DFT results

SiBr2I(ads) → SiBrI(ads) + Br(ads) on Si-terminated TaSi2(10-12) | rev-vdW-DF2 | transition-state Br–Si bond length for the bond being broken: 3.02 Å | TS imaginary mode frequency with a frozen slab (absolute value): 66 cm^-1 | q_Bader(ads) at the TS: -0.71 e | zero-point energy correction to the forward activation energy: -0.01 eV